{"formula": "orthorhombic LaBO₃", "sg": "Pnma", "case": "temperature: 150", "xc": "hybrid DFT (HSE06)", "κL,c (150 K, BTE, HSE06) [W/mK]": 6.81}